DFT results

We ran DFT (r2SCAN) on Sc2NbO5 in P-1 (remark: the magnetic order is undecided) and found that its net magnetic moment μ is 0.04 μB/atom. When VHfMg₂ in P4/m is calculated with DFT (r2SCAN), the maximum local moment m_max is 1.96 μB, the net magnetization is 0.00 T and the absolute value of the spin polarization at E_F is 0.00 %. We ran DFT (r2SCAN) on Mn₃BN in Cmcm and found that its elastic shear modulus is 109 GPa and its Young's modulus (Y) is 263 GPa. We ran r2SCAN+U+rVV10 on TiW2O7 in P21 and found that its maximum local moment m_max is 0.93 μB, its net magnetization is 0.00 T and its lowest energy among non-FM spin configurations, referenced to FM is -3 meV per magnetic atom. When Hf₂MnCaSe₆ in P3̄1m is calculated with DFT (r2SCAN), the maximum local moment m_max is 4.39 μB, the net magnetization is 0.00 T and the lowest energy among non-FM spin configurations, referenced to FM is -4 meV per magnetic atom. We ran r2SCAN+U on Ti₅O₈ in Cmc2₁ and found that its maximum local moment m_max is 0.68 μB, its net magnetization is 0.00 T and its lowest energy among non-FM spin configurations, referenced to FM is -3 meV per magnetic atom. We ran DFT (r2SCAN) on Al₂RuSi in I4̄ and found that its formation energy from the elements is -0.35 eV atom⁻¹. We ran DFT (r2SCAN) on ZnRhTa in P4/mmm and found that its mean atomic volume is 15.1 A^3/atom. We ran DFT (r2SCAN) on the Mg₃GePo₄ (100) surface in Pm3̄m and found that its specific surface energy is 0.23 J m⁻². When ZrGaSc₂ZnN₅ in P3m1 is calculated with DFT (r2SCAN), the density is 5.46 g/cc and the cohesive energy of the solid is 5.65 eV atom⁻¹. We ran hybrid DFT (HSE06) on ThCN in C2/m and found that its calculated electronic band gap is 2.39 eV. We ran DFT-PBEsol on Fe₃SiC in Cmcm and found that its maximum local moment m_max is 1.56 μB, its net magnetization is 0.00 T, its absolute value of the spin polarization at E_F is 0.00 % and its lowest energy among non-FM spin configurations, referenced to FM is -17 meV per magnetic atom. We ran r2SCAN+rVV10 on GeSb2Se5 in P21/c and found that its mean atomic volume is 28.3 A^3/atom. We ran DFT (r2SCAN) on Nb₂B in I4/mcm and found that its density is 7.92 g/cc, its decomposition energy ΔE_d (compound minus competing phases) is 91 meV atom⁻¹, its cohesive energy of the solid is 6.85 eV atom⁻¹ and its D(E_F) is 0.54 per eV per atom. We ran r2SCAN+rVV10 on Cr₂Se₃ (chromium(III) selenide) in R3̄c and found that its calculated minimum direct band gap is 0.39 eV. When Rb2W2O3(O2)4·3H2O in P-1 is calculated with GW (G0W0@r2SCAN), the calculated electronic band gap is 6.26 eV.